Calculated properties

HgZnSe2 in R3m; GGA-PBEsol; softest optical mode frequency at q = 0 (negative if unstable) 19.54 cm^-1
Ga3 Hf2 Nb1 Ni6 in Immm; SevenNet-l3i5 (machine-learned potential); maximum zone-centre phonon frequency ω_max of the modelled cell 208.0 cm^-1
ordered Ga0.5Al0.5N in R-3m, 4.5 GPa; r²SCAN; computed VBM–CBM gap 3.17 eV
Mg2 Si1 Sn1 Sr1 in I4mm; LDA (remark: doubtful); D(E) averaged from about 0.2 eV below to about 0.2 eV above EF 0.370 states/eV per atom